DFT results

Task: estimate the HSE06 result for the (100) surface of Rb2MgHF3 [No. 71] (6.1 Å film).
Answer: ionization energy 5.31 eV